[harmonic transition-state theory on RPBE//rev-vdW-DF2] the reaction Al(CH3CH(CH2)CH3)I* → Al(CH3CH(CH2)CH3)* + I* on Al-terminated D023-ZrAl3(110): log10 of the forward rate constant in s⁻¹ (200 °C) = 12.5, log10 of the forward rate constant in s⁻¹ (300 °C) = 12.5, log10 of the forward rate constant in s⁻¹ (400 °C) = 12.5, log10 of the backward rate constant in s⁻¹ (300 °C, per site at unit coverages) = 11.2
[harmonic transition-state theory on optB88-vdW//rev-vdW-DF2] SiH(CH3)3(a) → SiH(CH3)2(a) + CH3(a) on fluorine-precovered ruthenium (0001) at 11.8 F nm⁻², surface cell area 1.02 nm² (remark: the same calculation in rev-vdW-DF2 missed its lab check on clean surfaces' barriers; only an estimate, as no saddle converged; may be too fast, as any rise to the separated fragments isn't counted): log10 of the forward rate constant in s⁻¹ (200 °C) = -10.4, log10 of the forward rate constant in s⁻¹ (300 °C) = -6.6, log10 of the forward rate constant in s⁻¹ (400 °C) = -4.0, log10 of the reaction probability per collision from the gas (300 °C, if the layer doesn't block it) = -15.2
[harmonic transition-state theory on r²SCAN+rVV10//rev-vdW-DF2] the reaction Rh(EtCp)(cod)* + O* → Rh(cyclo[CH2CH2CHCHCH2CHCHCH])(EtCp)* + OH* on Rh(111) precovered with 7.6 O per nm², 1.57 nm² cell, cod: 1,5-cyclooctadiene (remark: the same calculation in rev-vdW-DF2 missed its lab check on clean surfaces' barriers; includes a transfer of charge that depends on the cell, and is probably overstated; the layer has a lower arrangement that the search missed; the layer rearranges into a higher form than its reference, and a lower one may exist; the search may have missed a lower arrangement of the layer; the slab's lower magnetic state isn't used; may be too fast, as any rise to the separated fragments isn't counted): log10 of the forward rate constant in s⁻¹ (200 °C, per site at unit coverages) = 4.6, log10 of the forward rate constant in s⁻¹ (300 °C, per site at unit coverages) = 6.1, log10 of the forward rate constant in s⁻¹ (400 °C, per site at unit coverages) = 7.1
[harmonic transition-state theory on RPBE//rev-vdW-DF2] reaction RuCl2(CO)3* + H* → RuCl(CO)3* + HCl* on Ru/Si-terminated CsCl-type RuSi(110) precovered with 10.3 H per nm², surface cell area 0.97 nm² (remark: an adsorbed state may be short-lived; may be too fast, as any rise to the separated fragments isn't counted): log10 of the forward rate constant in s⁻¹ (200 °C, per site at unit coverages) = 2.1, log10 of the forward rate constant in s⁻¹ (300 °C, per site at unit coverages) = 4.1, log10 of the forward rate constant in s⁻¹ (400 °C, per site at unit coverages) = 5.5
[harmonic transition-state theory on r²SCAN+rVV10//rev-vdW-DF2] the reaction Co(acac)2* → Co(acac)* + acac* on Al/Co-terminated CoAl(110), acac: acetylacetonate (remark: the same calculation in rev-vdW-DF2 missed its lab check on barriers; the energy of spin polarization is rev-vdW-DF2's; the program warned about an electronic state; may be bound too weakly, as this method favours another spin; the slab's lower magnetic state isn't used): log10 of the forward rate constant in s⁻¹ (200 °C) = -2.6, log10 of the forward rate constant in s⁻¹ (300 °C) = 0.5, log10 of the forward rate constant in s⁻¹ (400 °C) = 2.7, log10 of the backward rate constant in s⁻¹ (300 °C, per site at unit coverages) = -0.9
[harmonic transition-state theory on r²SCAN+rVV10//rev-vdW-DF2] H loss from SiH3N(CH3)2* to give SiH2N(CH3)2* and H* on the Si-terminated (110) facet of Mo3Si already carrying 14.8 F adatoms per nm², surface cell area 1.35 nm² (remark: the same calculation in rev-vdW-DF2 missed its lab check on clean surfaces' barriers; the surface itself rearranges; the layer rearranges into a lower form than its reference; an adsorbed state may be short-lived; it may split as it lands; counts from the reactant's rearranged layer; the top may be too high, as its layer is in a higher form than the reactant's; may include a further rebuilding of the surface; the saddle is mainly another motion than the bond's breaking; may be too fast, as any rise to the separated fragments isn't counted): log10 of the forward rate constant in s⁻¹ (200 °C) = 3.7, log10 of the forward rate constant in s⁻¹ (300 °C) = 5.2, log10 of the forward rate constant in s⁻¹ (400 °C) = 6.2
[harmonic transition-state theory on r²SCAN+rVV10//rev-vdW-DF2] elementary step CHC* → CH* + C* on an Mo/Si-terminated tetragonal MoSi2(110) slab (remark: the same calculation in rev-vdW-DF2 missed its lab check on barriers): log10 of the forward rate constant in s⁻¹ (200 °C) = 1.6, log10 of the forward rate constant in s⁻¹ (300 °C) = 3.6, log10 of the forward rate constant in s⁻¹ (400 °C) = 5.0, log10 of the backward rate constant in s⁻¹ (300 °C, per site at unit coverages) = -7.0
[harmonic transition-state theory on optB88-vdW//rev-vdW-DF2] the reaction SiH2I2* → SiH2I* + I* on Si-terminated NbSi2(10-12) precovered with 16.3 F per nm², 1.53 nm² cell (remark: the same calculation in rev-vdW-DF2 missed its lab check on clean surfaces' barriers; the surface itself rearranges; it may split as it lands; the layer has a lower arrangement that the search missed; the layer rearranges into a higher form than its reference, and a lower one may exist; may include a further rebuilding of the surface; only an estimate, as no saddle converged): log10 of the forward rate constant in s⁻¹ (200 °C) = -11.7, log10 of the forward rate constant in s⁻¹ (300 °C) = -7.3, log10 of the forward rate constant in s⁻¹ (400 °C) = -4.3
[harmonic transition-state theory on RPBE//rev-vdW-DF2] cyclo[CH2CH2CH2CHCHCH]* → chd* + H* on Ir(100), chd: 1,3-cyclohexadiene: log10 of the forward rate constant in s⁻¹ (200 °C) = 9.1, log10 of the forward rate constant in s⁻¹ (300 °C) = 9.9, log10 of the forward rate constant in s⁻¹ (400 °C) = 10.4, log10 of the backward rate constant in s⁻¹ (300 °C, per site at unit coverages) = 5.0
[harmonic transition-state theory on RPBE//rev-vdW-DF2] reaction Hf(N(CH3)2)CpN* → Hf(N(CH3)2)(Cp)* + N* on Hf/N-terminated HfN(100): log10 of the forward rate constant in s⁻¹ (200 °C) = -15.2, log10 of the forward rate constant in s⁻¹ (300 °C) = -10.3, log10 of the forward rate constant in s⁻¹ (400 °C) = -6.8, log10 of the backward rate constant in s⁻¹ (300 °C, per site at unit coverages) = 8.9
[harmonic transition-state theory on r²SCAN+rVV10//rev-vdW-DF2] surface decomposition of CH2* to CH* + H* on the Al termination of Ni2Al3(10-11) (remark: the same calculation in rev-vdW-DF2 missed its lab check on barriers): log10 of the forward rate constant in s⁻¹ (200 °C) = 2.0, log10 of the forward rate constant in s⁻¹ (300 °C) = 4.0, log10 of the forward rate constant in s⁻¹ (400 °C) = 5.4, log10 of the backward rate constant in s⁻¹ (300 °C, per site at unit coverages) = -3.9
[harmonic transition-state theory on rev-vdW-DF2] Al(CH2CHCH2)Cl* → AlCl* + CH2CHCH2* on Al-terminated NiAl(100) (remark: this method missed its lab check on barriers; the saddle has no imaginary mode on a rigid slab; the barrier may be too low, as DFT didn't follow the whole path): log10 of the forward rate constant in s⁻¹ (200 °C) = 10.2, log10 of the forward rate constant in s⁻¹ (300 °C) = 10.6, log10 of the forward rate constant in s⁻¹ (400 °C) = 10.8, log10 of the backward rate constant in s⁻¹ (300 °C, per site at unit coverages) = 3.8
[harmonic transition-state theory on rev-vdW-DF2] reaction SiN(CH3)2* + H* → HN(CH3)2* + Si* on Ni/Si-terminated NiSi(010) (axes b < a < c) (remark: this method missed its lab check on barriers; the saddle is only one stage's, and another may be higher; DFT didn't follow the whole path): log10 of the forward rate constant in s⁻¹ (200 °C, per site at unit coverages) = -3.2, log10 of the forward rate constant in s⁻¹ (300 °C, per site at unit coverages) = -0.3, log10 of the forward rate constant in s⁻¹ (400 °C, per site at unit coverages) = 1.8, log10 of the backward rate constant in s⁻¹ (300 °C, per site at unit coverages) = 2.8
[harmonic transition-state theory on RPBE//rev-vdW-DF2] the reaction Al(CH3)3* → Al(CH3)2* + CH3* on Al/Sc-terminated Al3Sc(111) precovered with 8.6 CH3 per nm², 1.16 nm² cell (remark: the barrier may be too high, as the path starts above the reactants' lowest state; the reactant is unbound in this method, so this means little): log10 of the forward rate constant in s⁻¹ (200 °C) = -19.4, log10 of the forward rate constant in s⁻¹ (300 °C) = -14.1, log10 of the forward rate constant in s⁻¹ (400 °C) = -10.4
[harmonic transition-state theory on r²SCAN+rVV10//rev-vdW-DF2] step in which adsorbed RuF2 and adsorbed H react to give adsorbed RuF and adsorbed HF on Al/Ru-terminated RuAl(110) (remark: the same calculation in rev-vdW-DF2 missed its lab check on barriers; the saddle is only one stage's, and another may be higher; DFT didn't follow the whole path; the slab's lower magnetic state isn't used): log10 of the forward rate constant in s⁻¹ (200 °C, per site at unit coverages) = -5.1, log10 of the forward rate constant in s⁻¹ (300 °C, per site at unit coverages) = -1.7, log10 of the forward rate constant in s⁻¹ (400 °C, per site at unit coverages) = 0.7, log10 of the backward rate constant in s⁻¹ (300 °C, per site at unit coverages) = 8.0
[harmonic transition-state theory on r²SCAN+rVV10//rev-vdW-DF2] N2H4* → NH2NH* + H* on acac-precovered Mo(110) (2.3 acac/nm²), 1.75 nm² cell, acac: acetylacetonate (remark: the same calculation in rev-vdW-DF2 missed its lab check on clean surfaces' barriers; the layer has a lower arrangement that the search missed): log10 of the forward rate constant in s⁻¹ (200 °C) = 4.3, log10 of the forward rate constant in s⁻¹ (300 °C) = 5.9, log10 of the forward rate constant in s⁻¹ (400 °C) = 7.0, log10 of the backward rate constant in s⁻¹ (300 °C, per site at unit coverages) = -5.1